[DFT (r2SCAN)] monoclinic In2C3N6 in #12, -1.5% uniaxial strain along [100]: energy relative to the unstrained structure = 0.593 meV atom⁻¹, uniaxial stress (tension positive) = -1.076 GPa
[r2SCAN+D3(BJ)] monoclinic ZnN6 in #14, +0.75% uniaxial strain along [010]: energy relative to the unstrained structure = 0.041 meV atom⁻¹, uniaxial stress (tension positive) = 0.145 GPa